DFT results

1. Zn₂MnN₃ [Cmc2₁], (100) facet, 4.7 Å thick film: HSE06 (remark: not the ground state) net magnetic moment 0.3 μB/atom
2. CoRh₅ [P-3m1], (10-10) facet, 4.6 Å thick film: PBEsol net magnetic moment 0.5 μB/atom
3. Al₄Fe₅W [P4/mmm], (101) facet, 11.3 Å thick film: BEEF-vdW net magnetic moment 0.4 μB/atom
4. FeCo₂ [I4/mcm], (101) facet, 8.6 Å thick film: TASK net magnetic moment 2.3 μB/atom
5. NbTaCr₂C₄ [R-3m], (11-20) facet, 7.7 Å thick film: r2SCAN+rVV10 net magnetic moment 0.6 μB/atom
6. Co₄Fe [I4/m], (101) facet, 7.6 Å thick film: WC net magnetic moment 2.0 μB/atom
7. NbTaSc₂Ge₂, (001)-oriented slab, ~15 Å thick, outermost Sc replaced by Ti: r2SCAN net magnetic moment 0.3 μB/atom
8. Sn₂FeY₆ [P-62m], (10-10) facet, 20.9 Å thick film: r2SCAN net magnetic moment 0.1 μB/atom
9. Pt7Ni2, (11-20) film, about 7 Å thick ({211} on the underlying cubic axes), with Au for the outermost Pt: HSEsol net magnetic moment 0.4 μB/atom
10. ZnFeSc₂B [C2/m]: r2SCAN net magnetic moment 0.2 μB/atom
11. Cu₂NiMn [I4/mmm]: LDA net magnetic moment 1.0 μB/atom
12. Ta2CrS6 [C2/m]: PBEsol+SOC net magnetic moment 0.3 μB/atom
13. RhLiRbF₆ [P312], (11-20) facet, 10.5 Å thick film: r2SCAN+rVV10 net magnetic moment 0.1 μB/atom
14. ZnIrMnTi [F-43m], (110) facet, 6.3 Å thick film: PBEsol (remark: doubtful) net magnetic moment 0.6 μB/atom
15. NbRuO₄ [I4₁md], (110) facet, 9.6 Å thick film: SOGGA net magnetic moment 0.1 μB/atom
16. Ta5Mn4Fe [P4/mmm], (110) surface, 4.3 Å film: r2SCAN (remark: doubtful) net magnetic moment 0.7 μB/atom
17. Co₂GdB₂C [I4/mmm], (100) facet, 7.0 Å thick film: PBEsol net magnetic moment 1.1 μB/atom
18. Ta₂Cr₂C₃ [C2/m], (001) facet, 9.7 Å thick film: PBEsol+SOC net magnetic moment 0.1 μB/atom
19. CrIr [P4/mmm], (110) surface, 16.8 Å film: TASK (remark: doubtful: the cells may be in different spin or electronic states, so their differences needn't come from the stated change) net magnetic moment 1.5 μB/atom
20. tetragonal rutile VO₂, (100) facet, 11.3 Å thick film: r2SCAN+rVV10 net magnetic moment 0.3 μB/atom
21. GaFe₆Ge [Fm-3m]: vdW-DF-cx net magnetic moment 1.7 μB/atom
22. CrCsSe₂ [R-3m], (11-20) facet, 3.9 Å thick film: r2SCAN net magnetic moment 0.8 μB/atom
23. V₂ZrHfS₈ [C2/m]: r2SCAN+D3(BJ) net magnetic moment 0.2 μB/atom
24. Ni₃Cu₅Pt₆Co₂ [C2]: PBEsol (remark: doubtful: it relaxed to a cell whose proportions differ from the given one's by over 8%) net magnetic moment 0.4 μB/atom